DFT results

| crystal | case | theory | remark | E_act vs. separately adsorbed reactants [eV] |
|---|---|---|---|---|
| reaction Rh(acac)3* + O* → Rh(acac)2* + CH3C(O)2CHC(CH3)O* on Rh(111) precovered with 5.1 O per nm² | 1.57 nm² cell, acac: acetylacetonate | RPBE//rev-vdW-DF2 | the barrier may be too low, as DFT didn't follow the whole path; DFT didn't follow the whole path | 1.59 |
| elementary step cyclo[C(CHC)CHCHCHCH]* + O* -> cyclo[C(CC)CHCHCHCH]* + OH* on the Mo(110) surface | - | r2SCAN+rVV10//rev-vdW-DF2 | the same calculation in rev-vdW-DF2 missed its lab check | 1.97 |
| reaction Ir(MeCp)* + O* → Ir(cyclo[C(CH2)CHCHCHCH])* + OH* on Ir(211) | - | rev-vdW-DF2 | this method missed its lab check | 1.15 |
| reaction Ru(C6H6)(chd)* + O* → Ru(C6H6)* + cyclo[CH(O)CH2CH2CHCHCH]* on Ru(10-15) | chd: 1,3-cyclohexadiene | r2SCAN+rVV10//rev-vdW-DF2 | the same calculation in rev-vdW-DF2 missed its lab check; only an estimate, as no saddle converged | 2.18 |
| surface reaction NH₃_ads + F_ads → NH₂_ads + HF_ads on Al-terminated RuAl(100) | - | RPBE//rev-vdW-DF2 | a lower minimum lies just before the saddle | 1.70 |
| Si₂H₆* + Cl* -> SiH₃SiH₂* + HCl* step on the Si-terminated tetragonal MoSi₂(112) slab | - | RPBE//rev-vdW-DF2 | - | 1.63 |
| surface reaction CH₃N(C)CH₂CNCH₃(ads) + O(ads) → CH₃N(C)CH₂CNCH₂(ads) + OH(ads) on Ni(111) | - | rev-vdW-DF2 | this method missed its lab check | 1.19 |
| reaction Ti(N(CH3)2)2Cl2* + Al* → Ti(N(CH3)2)2Cl* + AlCl* on Al-terminated γ-TiAl(110) | - | optB88-vdW//rev-vdW-DF2 | the same calculation in rev-vdW-DF2 missed its lab check | 0.44 |
| reaction TiBr4* + Si* → TiBr3* + SiBr* on Si/Ti-terminated C54-TiSi2(131) (axes a < b < c) | - | rev-vdW-DF2 | this method missed its lab check | 1.06 |
| Al(CH₃)₃* + RhCl(CO)₂* → Al(CH₃)₃Cl* + Rh(CO)₂* on RhAl(110) (Al/Rh termination) | - | r2SCAN+rVV10//rev-vdW-DF2 | the same calculation in rev-vdW-DF2 missed its lab check | 0.24 |
| reaction AlH3* + CuCl* → AlH3Cl* + Cu* on Cu(111) | - | r2SCAN+rVV10//rev-vdW-DF2 | the same calculation in rev-vdW-DF2 missed its lab check; a lower path, on which other bonds change too, may exist; further bonds break past the saddle | 0.27 |
| reaction Cu(dmap)2* + H* → Cu(dmap)* + Hdmap* on Al-terminated θ-CuAl2(001) | Hdmap: 1-dimethylamino-2-propanol, dmap: 1-dimethylamino-2-propoxide | optB88-vdW//rev-vdW-DF2 | the same calculation in rev-vdW-DF2 missed its lab check; an earlier saddle may be higher | 1.45 |